DFT results

Calculations on diffusion of interstitial chlorine in TiC (titanium carbide) [Fm-3m, No. 225] (lowest-energy state has Cl occupying a C site with that C displaced, Cl2 partial pressure 1 bar, assuming dilute solution and no compound) with PBEsol + harmonic transition-state theory on rescaled r2SCAN geometries and vibrations (remark: not checked against measurements; the lowest interstitial has a host atom off its site, which may take a high barrier to reach; the small cell strains the saddle, raising its energy; a lower path may have been missed) yield a log₁₀ of the permeability Φ (atoms m⁻¹ s⁻¹) at 100 °C of -102.2, a log₁₀ of the permeability Φ (atoms m⁻¹ s⁻¹) at 400 °C of -48.2 and a log₁₀ of the permeability Φ (atoms m⁻¹ s⁻¹) at 800 °C of -23.1.

With RPBE + harmonic transition-state theory on rescaled r2SCAN geometries and vibrations, we obtain for diffusion of interstitial phosphorus in Ni3Al (trinickel aluminide) [Pm-3m, No. 221] (kick-out path with P replacing Ni, in 1 bar P2, treated as a dilute solid solution with no compound precipitation) (remark: not checked against measurements; run without spin, though r2SCAN would give the crystal moments) a log₁₀ of the permeability Φ (atoms m⁻¹ s⁻¹) at 400 °C of 8.6 and a log₁₀ of the permeability Φ (atoms m⁻¹ s⁻¹) at 800 °C of 12.0.

Calculations on Cl migration by the interstitial mechanism in NbC [Fm-3m] (at rest Cl takes a site of C and pushes that atom out, under 1 bar of Cl2, as if the solution stayed dilute and no compound formed) with RPBE + harmonic transition-state theory on rescaled r2SCAN geometries and vibrations (remark: not checked against measurements; the defect's cell may have distorted, which slightly raises its energy; the small cell strains the interstitial, raising its energy; the small cell strains the saddle, raising its energy; a lower path may have been missed; reaching this path from the most stable site may cost more) yield a log₁₀ of the permeability Φ (atoms m⁻¹ s⁻¹) at 100 °C of -130.8, a log₁₀ of the permeability Φ (atoms m⁻¹ s⁻¹) at 400 °C of -64.7 and a log₁₀ of the permeability Φ (atoms m⁻¹ s⁻¹) at 800 °C of -34.0.

With r2SCAN + harmonic transition-state theory, we obtain for Cl migration by the interstitial mechanism in Ta2C [P-3m1] (at rest Cl takes a site of C and pushes that atom out, in the fastest direction, within the (001) plane, under 1 bar of Cl2, as if the solution stayed dilute and no compound formed) (remark: not checked against measurements; the lowest interstitial has a host atom off its site, which may take a high barrier to reach; in the undisturbed crystal it would dissolve less, bind to vacancies more strongly and perhaps move faster; one saddle of the network is mostly a move of host atoms, with an assumed prefactor; one hop wasn't confirmed by a DFT saddle, so a barrier may be higher; reaching this path from the most stable site may cost more) a log₁₀ of the permeability Φ (atoms m⁻¹ s⁻¹) at 100 °C of -78.2, a log₁₀ of the permeability Φ (atoms m⁻¹ s⁻¹) at 400 °C of -35.8 and a log₁₀ of the permeability Φ (atoms m⁻¹ s⁻¹) at 800 °C of -16.0.

Calculations on diffusion of interstitial phosphorus in Al (aluminum) [Fm-3m, No. 225] (PH3 and H2 partial pressures of 1 bar each, dilute-solution approximation, compound formation neglected) with r2SCAN + harmonic transition-state theory (remark: not checked against measurements; the barrier differs much at the rougher settings that chose the path) yield a log₁₀ of the permeability Φ (atoms m⁻¹ s⁻¹) at 100 °C of -15.1, a log₁₀ of the permeability Φ (atoms m⁻¹ s⁻¹) at 400 °C of 1.8 and a log₁₀ of the permeability Φ (atoms m⁻¹ s⁻¹) at 800 °C of 9.7.

Calculations on diffusion of interstitial phosphorus in Ni2Si (dinickel silicide) [Pnma, No. 62] (parallel to [010], the direction of highest diffusivity, in P2 gas at 1 bar, treated as a dilute solid solution with no compound phases, at equilibrium P replaces one Si and pushes it off its site) with RPBE + harmonic transition-state theory on rescaled r2SCAN geometries and vibrations (remark: not checked against measurements; the lowest interstitial has a host atom off its site, which may take a high barrier to reach; in the undisturbed crystal it would dissolve less, bind to vacancies more strongly and perhaps move faster; the small cell strains the saddle, raising its energy; reaching this path from the most stable site may cost more) yield a log₁₀ of the permeability Φ (atoms m⁻¹ s⁻¹) at 100 °C of -24.1, a log₁₀ of the permeability Φ (atoms m⁻¹ s⁻¹) at 400 °C of -5.5 and a log₁₀ of the permeability Φ (atoms m⁻¹ s⁻¹) at 800 °C of 3.2.

With PBEsol + harmonic transition-state theory on rescaled r2SCAN geometries and vibrations, we obtain for diffusion of interstitial bromine in HfN (hafnium nitride) [Fm-3m, No. 225] (lowest-energy state has Br occupying a N site with that N displaced, Br2 partial pressure 1 bar, assuming dilute solution and no compound) (remark: not checked against measurements; the small cell strains the interstitial, raising its energy; the small cell strains the saddle, raising its energy) a log₁₀ of the permeability Φ (atoms m⁻¹ s⁻¹) at 100 °C of -154.1, a log₁₀ of the permeability Φ (atoms m⁻¹ s⁻¹) at 400 °C of -77.8 and a log₁₀ of the permeability Φ (atoms m⁻¹ s⁻¹) at 800 °C of -42.4.

Calculations on diffusion of interstitial boron in ZrN (zirconium nitride) [Fm-3m, No. 225] (B_N at rest (N ejected), p(B2H6) = p(H2) = 1 bar, infinite dilution, compound formation suppressed) with r2SCAN + harmonic transition-state theory (remark: not checked against measurements) yield a log₁₀ of the permeability Φ (atoms m⁻¹ s⁻¹) at 100 °C of -54.9, a log₁₀ of the permeability Φ (atoms m⁻¹ s⁻¹) at 400 °C of -18.0 and a log₁₀ of the permeability Φ (atoms m⁻¹ s⁻¹) at 800 °C of -0.8.